DFT results

Within r²SCAN, an O atom (bonded to 3 In; to 4 In without the defect; 3.06 Å from the defect) at an O vacancy holding one H (charge -1; as H on metal; the missing O was bonded to 2 In and 1 Ga; nearest metals In at 2.0 Å, In at 2.0 Å, In at 3.4 Å, In at 3.4 Å and In at 3.5 Å) in amorphous indium-gallium oxide (3:1 In:Ga) (remark: not checked against measurements; a learned potential made the glass; metals trap two of the electrons, and in HSE06 such forms are almost never as stable as charge +1; without the cell's charged background, about 0.2 eV higher per unit of positive charge; with the core hole its sign may differ) is found to have an initial-state O 1s core-level shift (CLS) from the mean O binding energy in the defect-free film of -0.49 eV and an initial-state contribution to the O 1s binding energy shift, referenced to the same atom with no defect present of -0.34 eV.
the aqueous cleavage of the Si-O bond of Si(OSiH3)3-OSiH3 (a cluster model of SiO2) by HF2⁻ (3 further explicit waters, etchant at 1 mol/L, associative path) was studied in LC-ωPBE-D3(BJ)/SMD//B3LYP-D4 (remark: this method missed its lab check), where its activation free energy at 25 °C (largest rise from the reactants or any earlier minimum) equals 62.4 kJ mol⁻¹ and its log10 of the Eyring rate constant per bond (s⁻¹) at 25 °C and 1 M etchant equals 1.9.
Within ωB97X-D3(BJ), gaseous InMe3(NCMe)⁺ (doublet, cation of: (acetonitrile)trimethylindium) is found to have a shortest centre–ligand In–C bond distance of 2.102 angstrom, a longest centre–ligand distance r_max(In–C) of 2.598 angstrom, an In–N distance of 2.340 angstrom, a smallest C–In–C valence angle of 96 degrees, a largest angle subtended at In by two C atoms of 157 degrees and a smallest carbon–indium–nitrogen angle of 91 degrees.
Ga on Si's site at the antiphase boundary on (110) in SiC (F-43m) (after sliding sideways from the ideal structure, charge -1) was studied in r²SCAN (remark: not checked against measurements; the reference site may not be converged), where its E_seg at the site nearest the fault plane, negative for binding equals 0.159 eV and its segregation energy at the lowest-energy site near the fault (negative = bound) equals -0.076 eV.
the transition state of the gas-phase ligand exchange Ni(CH2CHCH2)Cp + Al(CH3)3 → Ni(CH2CHCH2)(CH3) + Al(CH3)2Cp (step 1 of the 2-step path with 2S+1 = 1) was studied in ωB97X-D3(BJ), where its imaginary-mode wavenumber (magnitude) equals 129 cm^-1 and its Hirshfeld fragment charge (first reactant) equals 0.23 e.
Within HSE06, rutile NbO2 (relaxed using the r2SCAN functional) (remark: the lattice has imaginary phonons at 295 K in one or more functionals) is found to have a G/A (ballistic) across (001) of 0.799 ×10¹⁵ S/m², a G/A (ballistic) across (100) of 0.277 ×10¹⁵ S/m², a G/A (ballistic) across (110) of 0.277 ×10¹⁵ S/m², a G/A (ballistic) across (101) of 0.726 ×10¹⁵ S/m² and a G/A (ballistic) across (111) of 0.679 ×10¹⁵ S/m².
O interstitial in amorphous In-Ga-Zn-O (In:Ga:Zn = 2:1:2) (site that forms a peroxide in charge state 0, with one O bonded to Zn at 1.99 and 1.99 Å and the other to Zn at 1.96 Å and In at 2.24 Å) was studied in HISS (remark: a learned potential made the glass; not checked against measurements, and a related check on crystals missed; a single hole may be bound too weakly; one site in one model; a lower form of another sort isn't counted), where its effective electron–electron correlation energy U equals -1.43 eV.
(Mg, Nb)-codoped w-GaN with Mg on 16.7% and Nb on 8.33% of cation sites (zero external stress, random alloy modelled by one Ga36Mg8Nb4N48 SQS, no domain walls) was studied in r2SCAN+rVV10, where its e33^clamped-ion equals -0.83 C m⁻², its internal-strain part of the piezoelectric stress constant e33 equals 1.91 C m⁻² and its clamped-ion C33 equals 415 GPa.
Within HSE06 ΔSCF on r2SCAN geometries, the Al-vacancy pair (Al_{Ga}–v_{Ga}) in indium gallium zinc oxide InGaZnO4 (P2/m, no. 10) (Ga and Zn ordered in rows, charge -3, atom: Ga with 5 O at 1.87 to 2.02 Å, 3.0 Å from the defect) (remark: such values missed their lab check, which had only other elements) is found to have a Ga 2p core-electron binding energy shift (ΔCEBE) relative to the pristine lattice of -1.41 eV.
the gas-phase reaction Ru(iPr-amd)2(CO)2 + H2 → RuH(iPr-amd)(CO)2 + HiPr-amd (iPr-amd: N,N'-diisopropylacetamidinato) was studied in ωB97M(2)//PBE0-D3(BJ) (remark: not checked against measurements), where its enthalpy change of the reaction at 298 K equals 85.7 kJ mol⁻¹.
N_O in the TiN(001)/m-ZrO2(010)/TiN(001) stack (3.4 Å from the electrode's outer plane at interface 1, in the monoclinic ZrO2, at a site bonded to 1 Ti + 2 Zr, 9.2×10¹³ per cm²) was studied in HSE06 (remark: one site in one model; the defect moves or rebonds away from this site), where its defect-to-electrode electron transfer (Bader charge analysis) equals -0.34 and its Bader effective charge of the N atom (negative = electrons gained) equals -1.71 e.
Within r2SCAN+rVV10, the band of the twist of GeH2 bonded to two Si (mixed with the wag of GeH2 bonded to two Si; one mode per cell) at the reacting site before the step Cl* + H* → HCl(g) (with one atom from each of two neighbouring top atoms that aren't dimerised (GeH-Cl and GeH-H); each site atom also has an outer H) on Si(001)-2×1 with all other surface sites capped by H (A_cell = 2.4 nm²) (remark: not checked against measurements; this method's intensities are noisy on Si and Ge, and weak ones by twofold or more) is found to have an IR band intensity per simulation cell (electric field along the surface normal) of 0.0 km/mol.
[TeF5]- in aqueous media (distorted square pyramidal, S = 0) was studied in ωB97M-V/SMD//B3LYP-D4 with no outer waters, where its HOMO level equals -10.685 eV, its orbital energy of the possibly diffuse LUMO equals 0.639 eV, its implicit-solvent free energy of solvation equals -233.4 kJ mol⁻¹ and its dipole moment (origin at the center of mass) equals 5.01 D.
Within PBEsol, polar orthorhombic (Pca21) Hf0.5Zr0.5O2 with Ti on 6.25% of the cation sites ((111) film, -3% epitaxial strain, one Hf15Zr15Ti2O64 SQS supercell) (remark: not checked against measurements) is found to have a unit-cell dimension a of 5.161 angstrom, a lattice constant b of 4.964 angstrom and a unit-cell parameter c of 4.994 angstrom.
The Al-O pair (Al_{Ga}–O_{i}) in monoclinic Ga2O3 (lowest-energy structure taken separately for each charge) was studied in HSE06 (remark: not checked against measurements), where its lowest principal value of the force dipole tensor at defect charge q = 0 (positive when it dilates the crystal) equals 0.9 eV, its intermediate eigenvalue of the elastic dipole tensor in charge state 0 (positive for lattice expansion) equals 5.4 eV and its largest principal value of the elastic dipole tensor in charge state 0 (positive for lattice expansion) equals 11.5 eV.
Within r2SCAN+rVV10, a freestanding (100)-oriented ZrO2 thin film 6 cation layers thick, cut from the ferroelectric orthorhombic Pca2_1 phase (c as the polar axis, biaxial strain of +3%, no adsorbates) (remark: not checked against measurements; it may have no barrier to the lower form; only metastable) is found to have a mean bond distance from O to its 2 nearest-neighbor cations at the surface where the vacuum level is lower of 1.98 angstrom, an avg. O Bader charge (bound to 2 cations, lower-E_vac face) of -1.22 e, a mean bond distance from O to its 3 nearest-neighbor cations at the surface where the vacuum level is lower of 2.16 angstrom and an avg. O Bader charge (bound to 3 cations, lower-E_vac face) of -1.36 e.